First-principles data

amorphous InGaZnO4 with a low mass density of 5.53 g cm⁻³, In atom (neighbours O at 2.09, 2.13, 2.16, 2.23, 2.26 and 2.51 Å; nearest metal Ga at 3.12 Å; 3.73 Å from the defect) at an O vacancy holding one H (charge 0; as H on metal; the missing O was bonded to 1 In, 1 Ga and 1 Zn; nearest metals Ga at 1.7 Å, Zn at 2.2 Å, In at 2.6 Å, Zn at 3.1 Å and Zn at 3.5 Å)
functional: r2SCAN
remark: a learned potential made the glass; this form is never the stable one in HSE06
s-projected atomic spin population (PAW sphere): 0.002 electrons
atomic p spin population (PAW sphere): 0.000 electrons
d-orbital spin population in the atom's PAW sphere: 0.000 electrons

amorphous oxide with a metal composition of In:Ga:Zn = 2:1:1, H atom (neighbours Ga at 1.73 Å (which has 3 O), In at 1.91 Å (3 O); nearest O at 2.58 and 2.66 Å) at an O vacancy holding one H (charge 0; as H on metal; the missing O was bonded to 2 In and 1 Ga; nearest metals In at 1.7 Å, Ga at 2.0 Å, In at 2.2 Å, Zn at 3.8 Å and In at 3.9 Å)
functional: HSE06 on r²SCAN geometries
remark: a learned potential made the glass; it may ionize in a larger cell; this form is never the stable one in HSE06
s-projected atomic spin population (PAW sphere): 0.055 electrons

amorphous oxide with a metal composition of In:Ga:Zn = 1:1:2, In atom (neighbours O at 2.05, 2.11, 2.11, 2.12 and 2.13 Å; nearest metal Zn at 2.94 Å; 5.02 Å from the defect) at an O vacancy with one H 3.4 Å away (charge 0; as H on metal; the missing O was bonded to 2 Ga and 1 Zn; the metals nearest to the vacant site are Ga at 1.3 Å, Ga at 2.0 Å, Zn at 2.6 Å, Zn at 3.1 Å and Zn at 3.4 Å)
functional: r2SCAN
remark: a learned potential made the glass; this form is never the stable one in HSE06
s-projected atomic spin population (PAW sphere): 0.003 electrons
atomic p spin population (PAW sphere): 0.003 electrons
d-orbital spin population in the atom's PAW sphere: 0.001 electrons

amorphous oxide with a metal composition of In:Ga:Zn = 1:3:6, Ga atom (neighbours O at 1.81, 1.83, 1.86 and 1.94 Å; nearest metal Zn at 3.17 Å; 5.26 Å from the defect) at an O vacancy holding one H (charge 0; as H on metal; the missing O was bonded to 1 Ga and 3 Zn; nearest metals Zn at 1.8 Å, Zn at 2.0 Å, Ga at 2.2 Å, Zn at 2.5 Å and Zn at 3.2 Å)
functional: r2SCAN
remark: a learned potential made the glass; this form is never the stable one in HSE06
s-projected atomic spin population (PAW sphere): 0.008 electrons
atomic p spin population (PAW sphere): 0.010 electrons
d-orbital spin population in the atom's PAW sphere: 0.002 electrons

amorphous In-Ga-O with In:Ga = 1:2, In atom (neighbours O at 2.12, 2.13, 2.17, 2.19 and 2.22 Å; H at 2.05 Å; nearest metal In at 2.97 Å; 2.05 Å from the defect) at an O vacancy holding one H (charge 0; as H on metal; the missing O was bonded to 2 In and 2 Ga; nearest metals Ga at 1.8 Å, In at 2.0 Å, In at 2.3 Å, Ga at 2.5 Å and Ga at 3.7 Å)
functional: r2SCAN
remark: a learned potential made the glass; it may ionize in a larger cell; this form is never the stable one in HSE06
s-projected atomic spin population (PAW sphere): 0.004 electrons
atomic p spin population (PAW sphere): 0.004 electrons
d-orbital spin population in the atom's PAW sphere: 0.002 electrons